First-principles data

RPA@PBEsol run on Ta₅Si [#166] (remark: doubtful: it includes the strain energy of another functional's geometry) finished: formation enthalpy = -0.07 eV per atom; vs experimental value: Ta5Si (phase not stated): formation enthalpy = -135 kJ/mol, or -0.234 eV/atom (298 K)
r2SCAN meta-GGA run on SnZnS2 [R-3m] finished: formation enthalpy = -0.49 eV per atom
TM run on Ti4RuPtSi4 [C2/m] finished: formation enthalpy = -0.88 eV per atom
PBEsol+SOC run on Ru₂CaSb₂ [#139] (remark: doubtful: it includes the strain energy of another functional's geometry) finished: formation enthalpy = -0.35 eV per atom
r²SCAN+SOC run on Al₆RhSr [#123] finished: formation enthalpy = -0.46 eV per atom
r²SCAN-L run on IrLaScSr₂ [#123] finished: formation enthalpy = 0.01 eV per atom
r²SCAN+D4 run on KRb₂CsI₄ [#65] finished: formation enthalpy = -1.89 eV per atom
DFT-LDA run on HfSn₂SiO₈ [#65] finished: formation enthalpy = -2.65 eV per atom
PBEsol+D3 run on Cs₂TeCl₄I₂ [#139] finished: formation enthalpy = -1.58 eV per atom
HSE06 hybrid DFT run on Zn₄Pb₂S₅Se [#160] finished: formation enthalpy = -0.70 eV per atom
DFT (PBEsol) run on Pd2AuIn [P4/mmm] finished: formation enthalpy = -0.46 eV per atom
HSE06 hybrid DFT run on InCuRhMg [#47] finished: formation enthalpy = -0.43 eV per atom